Simulation summary

According to PBEsol, a neutral Hf antisite on the Ti site (site 1 of 4) in HfZrTi4N6 [P3m1, trigonal] (48-atom cell, chemical potentials of the pure elements) has a defect formation energy of 0.1 eV.
At the LDA level, neutral interstitial C in HfZr3Al2C2 [P3m1, trigonal] (32-atom cell, chemical potentials of the pure elements) (remark: doubtful: it includes the strain energy of another functional's geometry) shows a defect formation energy of 0.9 eV.
According to LDA, a neutral Al-on-Cu antisite (next to 6 Al and 8 Cu) in Cu4Al3 [R-3] (28-atom cell, Cu-rich) (remark: doubtful: it includes the strain energy of another functional's geometry) has a defect formation energy of 1.0 eV.
According to MS-B86bl, a neutral Hf vacancy defect (site 3 of 3) in Hf3S4Te2 [P3m1, trigonal] (36-atom cell, chemical potentials of the pure elements) (remark: doubtful: it includes the strain energy of another functional's geometry) has a defect formation energy of 4.2 eV.
According to r²SCAN, a neutral Al antisite on the Ir site in Ir2Al3 [P-3m1, trigonal] (45-atom cell, Al-rich growth conditions) has a defect formation energy of -1.4 eV.
According to PBEsol, a neutral Sc antisite on the Ga site in Sc2CoGa [Fm-3m, cubic] (32-atom cell, chemical potentials of the pure elements) (remark: not the ground state) has a defect formation energy of 2.5 eV.
At the vdW-DF level, a neutral As vacancy in InGaAsSb [P2221] (32-atom cell, from the pure elements) (remark: doubtful: it includes the strain energy of another functional's geometry) shows a defect formation energy of 1.8 eV.
At the HSE06 level, a neutral I vacancy defect (next to 2 Mg and 1 V) in a sheet of MgVI4 (36-atom cell, chemical potentials of the pure elements) shows a defect formation energy of 3.3 eV.
At the BEEF-vdW level, a neutral Mo vacancy defect in Ta2MoN3 [P-6m2, hexagonal] (24-atom cell, chemical potentials of the pure elements) shows a defect formation energy of 0.5 eV.
According to r2SCAN+D3(BJ), a neutral O vacancy defect in CaPdSeO6 [P312, trigonal] (27-atom cell, chemical potentials of the pure elements) has a defect formation energy of 2.5 eV.
According to LDA, a neutral Se antisite on the Ag site in AgZnGaSe3 [Cm, monoclinic] (36-atom cell, chemical potentials of the pure elements) (remark: doubtful: it includes the strain energy of another functional's geometry) has a defect formation energy of 1.5 eV.
According to PBEsol, a neutral Ir antisite on the Ge site in half-Heusler NbIrGe (48-atom cell, chemical potentials of the pure elements) has a defect formation energy of 3.8 eV.
According to SCAN+rVV10, a neutral C-on-Bi antisite in MgLa2CBi [P4/mmm] (40-atom cell, from the pure elements) (remark: doubtful: it includes the strain energy of another functional's geometry) has a defect formation energy of 5.0 eV.
According to PET-OMAD-S (machine-learned potential), a neutral Ru vacancy defect in LaYRu4 [F-43m, cubic] (24-atom cell, chemical potentials of the pure elements) has a defect formation energy of 0.9 eV.
According to r2SCAN+SOC, a neutral Sr vacancy defect in SrSi2 [R-3m, rhombohedral] (24-atom cell, Si-rich growth conditions) (remark: doubtful: it includes the strain energy of another functional's geometry) has a defect formation energy of 1.5 eV.
According to HSE06+D3(BJ), a neutral S antisite on the Nb site in Nb2Pt3S8Se2 [P-3m1, trigonal] (45-atom cell, chemical potentials of the pure elements) (remark: doubtful: it includes the strain energy of another functional's geometry) has a defect formation energy of 3.4 eV.
According to PET-OMat-S (machine-learned potential), neutral interstitial Se in Cd3Zn2SSe4 [Cm, monoclinic] (30-atom cell, chemical potentials of the pure elements) has a defect formation energy of 1.6 eV.
According to PBEsol, a neutral Ti antisite on the Au site (next to 8 Au, 2 Ti and 2 Zr) in ordered Zr0.5Ti0.5Au3 [C2/m, monoclinic] (32-atom cell, chemical potentials of the pure elements) has a defect formation energy of 0.1 eV.
At the PBEsol level, a neutral Sn-on-Rh antisite (site 2 of 2) in Sc5Rh4Sn [P4/mmm] (40-atom cell, from the pure elements) shows a defect formation energy of 1.5 eV.
According to r²SCAN, a neutral La vacancy defect in LaRhSiN [P4/nmm, tetragonal] (32-atom cell, chemical potentials of the pure elements) has a defect formation energy of 4.6 eV.
At the r2SCAN+SOC level, a neutral Zr antisite on the Hf site in ordered Hf0.5Zr1.5N [P-3m1, trigonal] (36-atom cell, chemical potentials of the pure elements) (remark: doubtful: it includes the strain energy of another functional's geometry) shows a defect formation energy of 0.0 eV.
At the r²SCAN level, a neutral O vacancy defect (next to 2 Si) in HfGeSi2O8 [Immm, orthorhombic] (36-atom cell, chemical potentials of the pure elements) shows a defect formation energy of 6.4 eV.
According to MACE-MPA-0 (machine-learned potential), a neutral C vacancy defect (next to 6 Ti) in Ti3MoC4 [R-3m, rhombohedral] (32-atom cell, chemical potentials of the pure elements) has a defect formation energy of 0.5 eV.
According to PET-OMat-S (machine-learned potential), a neutral Tl vacancy defect in OsTlCl6 [R-3m, rhombohedral] (32-atom cell, chemical potentials of the pure elements) (remark: doubtful: it relaxed to a cell whose proportions differ from the given one's by over 8%) has a defect formation energy of 2.4 eV.